Computed values

PBEsol on r2SCAN geometries gives interstitial C (1.3 Å outside the electrode's outer plane; nearest its centre are C at 0.0 Å, O at 1.3 Å and O at 1.3 Å) in a stack of O-enriched TiN(001)/monoclinic ZrO2(010)/TiN(001) heterostructure (O excess of 5.5 nm⁻²) (remark: atoms' shifts narrowly missed their lab check; one small model of the interface) an initial-state Ti 2p core-level shift (CLS) in binding energy due to the defect for a single atom at 2.7 Å from its centre (higher in value of 2 inequivalent sites there) of -0.31 eV, a defect-induced initial-state O 1s core-level shift for one atom 2.8 Å from the defect center of -0.09 eV, a defect-induced initial-state Ti 2p core-level shift for one atom 2.9 Å from the defect center of -0.30 eV, a defect-induced initial-state Zr 3d core-level shift for one atom 2.9 Å from the defect center of 0.13 eV, a defect-induced initial-state N 1s core-level shift for one atom 3.2 Å from the defect center of -0.13 eV and a defect-induced initial-state Zr 3d core-level shift for one atom 3.3 Å from the defect center of 0.37 eV.

PBEsol on r2SCAN geometries gives Ti on Hf's site (2.1 Å into the amorphous HfO2 from the electrode's outer plane; nearest its centre are Ti at 0.0 Å, O at 1.9 Å and N at 2.0 Å) in a stack of TiN(001)/a-HfO2/TiN(001) stack (remark: atoms' shifts narrowly missed their lab check; one small model of the interface; the stack has a lower, rebuilt form) an initial-state ΔBE(Ti 2p) due to the defect (avg. of 2 atoms, 3.0 Å from defect center) of 0.03 eV, a defect-induced initial-state Ti 2p core-level shift for one atom 3.3 Å from the defect center of 0.01 eV, an initial-state ΔBE(Hf 4f) due to the defect (avg. of 2 atoms, 3.3 Å from defect center) of -0.07 eV, a defect-induced initial-state N 1s core-level shift for one atom 3.5 Å from the defect center of -0.02 eV, a defect-induced initial-state N 1s core-level shift for one atom 3.6 Å from the defect center of -0.03 eV and a defect-induced initial-state Hf 4f core-level shift for one atom 3.6 Å from the defect center of -0.13 eV.

PBEsol on r2SCAN geometries gives interstitial F (4.1 Å into the electrode from the electrode's outer plane; nearest its centre are F at 0.0 Å, Al at 1.9 Å and Ti at 2.1 Å) in a stack of Ti3AlC(001)/m-HfO2(001)/Ti3AlC(001) MIM structure (remark: atoms' shifts narrowly missed their lab check; one small model of the interface; the stack's own moments are left out) an initial-state ΔBE(Ti 2p) due to the defect (avg. of 4 atoms, 3.5 Å from defect center) of -0.01 eV and an initial-state ΔBE(Ti 2p) due to the defect (avg. of 2 atoms, 3.7 Å from defect center) of 0.04 eV.